First-principles data

| Crystal | Symmetry | System | Functional | Remark | Result |
|---|---|---|---|---|---|
| K2TeO3 | P-3, no. 147 | niobium substituting for tellurium | r²SCAN with HSE06 band edges | - | (+/0) charge transition level above the VBM 3.75 eV; (+/0) charge transition level below the CBM 1.01 eV; (0/−) charge transition level above the VBM 3.96 eV; (0/−) charge transition level below the CBM 0.80 eV |
| CuAu-I Ga0.5Al0.5As(100) slab | - | terminated by GaAs over AlAs, from the bulk band edges | HSE06 hybrid DFT | - | electron affinity χ 3.7 eV |
| Cd4Te2SeS | I-42m, no. 121 | indium substituting for cadmium, in the growth that favours it most | r²SCAN+rVV10 with HSE06 band edges | - | energy of defect formation with the Fermi level at the gap centre -0.25 eV |
| In7Cr9S24(010) slab | Cm, no. 8 | terminated by In over 2 S, InCr2S4, 2 S, Cr and CrS, from the bulk band edges | r2SCAN meta-GGA | - | E_vac − E_VBM 5.7 eV |
| CoGeTe | Pbca, no. 61 | vacancy on the cobalt sublattice, in the growth that favours it most | r²SCAN with HSE06 band edges | - | defect formation energy of the +1 charge state for E_F at the valence band edge 1.55 eV; defect formation energy of the 0 charge state for E_F at the valence band edge 1.86 eV; defect formation energy of the -1 charge state for E_F at the valence band edge 3.01 eV |
| SrS3 | Aea2, no. 41 | hole trapped by its own lattice distortion | r²SCAN+rVV10 | no self-trapped carrier was found | self-trapping energy 0.00 eV |
| Hf3B4(001) slab | Immm, no. 71 | terminated by Hf over B | r2SCAN meta-GGA | - | outward shift δz of outer Hf atoms with respect to mid-slab -0.07 angstrom |
| Nd3FeGaSe7(11-20) slab | P63, no. 173 | terminated by Nd over Nd and Se | r2SCAN meta-GGA | 4f moments left out | local magnetic moment of the topmost Fe atoms 3.40 μ_B |